Computed values

Q: What does PBEsol give for GeSi5 [P3m1]?
A: The minimum optical phonon frequency ω_min at the Γ point (imaginary modes negative) is 83.85 cm^-1.